Simulation summary

Calculations on a (11-20)-oriented La4Au2Ag3 surface (P-3m1, #164) (10.2 Å slab) with HSE06 yield a WF of 3.02 eV.

Calculations on a neutral Sc antisite on the Cu site in ScCu2Al3 (P6/mmm, #191) (36-atom supercell, referenced to the pure elements) with SevenNet-0 (machine-learned potential) yield a defect formation enthalpy ΔHf of 1.10 eV.